Crystal & Symmetry & Method & Formation energy [eV per atom] \\
\hline
La₄Cu₆MnS₁₀ & P-1 & GGA-PBEsol & -1.23 \\
PbCu₂O₂ & C2/c & r2SCAN+D3 & -0.78 \\